Calculations on hexagonal CuTaS2 in #186 with r2SCAN yield a reflectance at a wavelength of 450 nm of 37 %, a reflectance at a wavelength of 550 nm of 43 %, a reflectance at a wavelength of 633 nm of 44 % and a reflectance at a wavelength of 650 nm of 45 %. With r2SCAN, we obtain for tetragonal ScMg14Ag in #123 a reflectance at a wavelength of 450 nm of 83 %, a reflectance at a wavelength of 550 nm of 83 %, a reflectance at a wavelength of 633 nm of 82 % and a reflectance at a wavelength of 650 nm of 83 %.